Calculations on ordered Sn$_{0.5}$Si$_{0.5}$C in I$\bar{4}$2d with PET-MAD-S 1.6 (machine-learned potential) yield a formation energy of 0.25 eV/atom. With PET-OMat-S (machine-learned potential), we obtain for C1 S1 Sc2 in P3m1 ((0001) plane strained biaxially by -1.5%) an energy relative to the unstrained cell of 3.114 meV/atom and a mean in-plane stress, positive in tension of -1.679 GPa. With PBEsol, we obtain for Cd2 Te3 Zn1 in Imm2 (uniaxially strained by +1.5% along [001]) a longest distance from Zn to its first shell of neighbours of 2.661 Å and a mean transverse strain of -0.582 %. With PBE, we obtain for Co1 Ru3 Si10 Ti1 in R3m a density of 5.113 g/cm³, a mean distance to the nearest neighbour of 2.410 Å, a lattice constant a of 3.733 Å, a lattice constant c of 55.77 Å and a mean distance from the Ru site to its 8 nearest neighbours of 2.471 Å. Calculations on As3 B1 Ga1 In1 in P3m1 with PET-OMAD-S (machine-learned potential) yield an elastic constant C44 of 30.18 GPa. With PBE, we obtain for Na2 O4 Os1 in P$\bar{6}$2m a volume of 12.4 Å³/atom. With PET-OMAD-S (machine-learned potential), we obtain for ZrTiC2 in C2/m a formation energy of -0.86 eV/atom. With HSE06, we obtain for Cu2 In1 O4 Sc1 in P312 a calculated smallest direct gap of 2.632 eV. Calculations on ordered Hf$_{0.75}$Zr$_{0.25}$Se$_2$ in P$\bar{4}$2m with SevenNet-0+D3(BJ) (machine-learned potential) yield a bulk modulus of 106 GPa. Calculations on a sheet of BiSbTe3 with PBE yield a lattice constant a of 4.364 Å, a lattice constant b of 7.568 Å, a mean distance to the nearest neighbour of 3.060 Å and a height between the outermost atoms of 7.521 Å. With GW (G0W0 from PBE), we obtain for Mo2SSe3 in P3m1 a calculated smallest direct gap of 1.667 eV. With PBEsol, we obtain for Ru1 W1 in R$\bar{3}$m a density of 16.20 g/cm³, a mean distance to the nearest neighbour of 2.736 Å, a lattice constant a of 2.752 Å, a lattice constant c of 13.36 Å and a mean distance from the Ru site to its 12 nearest neighbours of 2.744 Å. With PBEsol, we obtain for Si2 Ta1 Ti1 in R$\bar{3}$m a lattice constant a of 3.570 Å, a lattice constant c of 17.68 Å, a density of 7.275 g/cm³ and a mean distance to the nearest neighbour of 2.523 Å. With LDA, we obtain for L10-ordered iron palladium (under 1.5 GPa) a calculated band gap of 0.00 eV. With r2SCAN, we obtain for rock-salt sodium fluoride in Fm$\bar{3}$m (under 9 GPa) a calculated smallest direct gap of 8.134 eV. In the lab, NaF (NaCl structure, Fm-3m) at ambient pressure shows a band gap of 11.6 eV. With PBE, we obtain for Fe2Co4InSi in R-3m a density of states within about 0.2 eV of the Fermi level of 0.417 states/eV per atom, a spin polarisation near the Fermi level of -13.87 % and a largest spin moment on one atom of 2.962 μB. Calculations on ordered Mn$_3$Ga$_{0.5}$Al$_{0.5}$ in Cmmm ((001) plane strained biaxially by +2.4%) with PBEsol yield a net magnetic moment of 0.41 μB/atom. With PBEsol, we obtain for Zn4SiS6 in Cc a formation energy of -0.72 eV/atom. With PBE, we obtain for Al1 B1 N1 P1 in P3m1 ((0001) plane strained biaxially by -1%) a static dielectric constant of 10.2. Calculations on O8 Ti2 V1 W1 in C2/m ((010) plane strained biaxially by -0.5%) with PET-OMat-S (machine-learned potential) yield an energy relative to the unstrained cell of 0.488 meV/atom and a mean in-plane stress, positive in tension of -1.482 GPa. With r²SCAN+D3(BJ), we obtain for S8 Ta1 W3 in Pmm2 ((010) plane strained biaxially by +1%) a lattice constant a of 3.242 Å, a lattice constant b of 12.23 Å, a lattice constant c of 5.621 Å, a density of 7.369 g/cm³, a mean distance to the nearest neighbour of 2.420 Å and a shortest distance from W to its first shell of neighbours of 2.412 Å. Calculations on Mo1 S2 Se2 W1 in P3m1 ((0001) plane strained biaxially by -0.5%) with GFN1-xTB (tight binding) yield a volume of 18.0 Å³/atom. Calculations on Mn4Ni3Pd in Im-3m (at 12 GPa) with CHGNet 0.3.0 (machine-learned potential) yield a volume of 12.2 Å³/atom. With r2SCAN, we obtain for K1 O6 Pb2 Sc1 in Amm2 a volume of 15.3 Å³/atom. Calculations on S2 Se3 Te3 Zn8 in Pm with PET-MAD-S 1.6 (machine-learned potential) yield a shear modulus (Hill average) of 27.61 GPa, a Young's modulus (Hill average) of 71.42 GPa, a Poisson's ratio (Hill average) of 0.293, a longitudinal speed of sound in a polycrystal of 4.255 km/s, a transverse speed of sound in a polycrystal of 2.301 km/s and an elastic Debye temperature of 265.0 K. Calculations on As1 N1 Pb1 Zr1 in P3m1 (under 4 GPa) with rev-vdW-DF2 yield a volume of 21.2 Å³/atom. With PBEsol, we obtain for CsGeI3 in R3m (+1% biaxial strain in the (11-20) plane, other dimensions held) a hole mass (harmonic mean over directions) of 0.157 m_e and a mean in-plane stress, positive in tension of 0.294 GPa. With MACE-MPA-0 (machine-learned potential), we obtain for Cl6 P1 Rb1 Sn2 in P4/mmm ((100) plane strained biaxially by -1.2%) a volume of 32.0 Å³/atom. With PBEsol, we obtain for Cs2VPbCl6 in Fm-3m a formation energy of -1.55 eV/atom. Calculations on ordered W$_{0.5}$Mo$_{0.5}$Se$_3$ in P4/mmm with PET-MAD-S 1.6 (machine-learned potential) yield an elastic constant C44 of 10.05 GPa. With PET-OMAD-S (machine-learned potential), we obtain for SrSnNbTiO6 in F-43m (+1.5% biaxial strain in the (001) plane) a volume of 12.7 Å³/atom. Calculations on elpasolite Cs2NaYF6 in Fm-3m with GW (G0W0 from PBE) yield a calculated smallest direct gap of 10.15 eV.